First-principles data

A magnesium-on-hafnium substitution (Mg_Hf) in ferroelectric orthorhombic hafnium dioxide (charge -1, spin 1/2, about C1 symmetry, nucleus: O with 3 Hf at 2.02 to 2.21 Å, 2.6 Å from the atom with the most spin) was studied in DD-PBE0 on HSE06 geometries (remark: this charge is never the stable one; the electron may be partly the host's own), where its isotropic ¹⁷O HFCC equals -11.9 MHz, its ¹⁷O anisotropic HFCC A_aniso (A∥ = A_iso + 2A_aniso) equals -12.4 MHz, its e²qQ/h for ¹⁷O equals 1.95 MHz and its net unpaired spin inside the atomic Voronoi polyhedron equals 0.070 electrons.
Within r²SCAN on HSE06 geometries, an iridium-on-aluminum substitution (Ir_Al) in alpha-aluminium oxide (charge -1, spin 1/2, about C1 symmetry, nucleus: O with 3 Al at 1.77 to 1.89 Å and 1 Ir at 2.20 Å, 2.2 Å from the atom with the most spin) (remark: in a test radical the isotropic part was over 25% off the all-electron value) is found to have an isotropic ¹⁷O HFCC of -110 MHz and a ¹⁷O anisotropic HFCC A_aniso (A∥ = A_iso + 2A_aniso) of -17.1 MHz.
Within r²SCAN on HSE06 geometries, the niobium-oxygen pair (Nb_Zr–Oᵢ) in m-zirconium oxide (charge -2, spin 1/2, about C1 symmetry, nucleus: O with 3 Zr at 2.15 to 2.25 Å and 1 Nb at 2.33 Å, 2.33 Å from the atom with the most spin) (remark: in a test radical the isotropic part was over 25% off the all-electron value) is found to have an isotropic ¹⁷O HFCC of -4.00 MHz and a ¹⁷O anisotropic HFCC A_aniso (A∥ = A_iso + 2A_aniso) of -2.16 MHz.